At the r2SCAN+rVV10 level, the (0001) surface of Y4As2Se3 [P-3m1] shows a surface energy of 0.13 J m-2.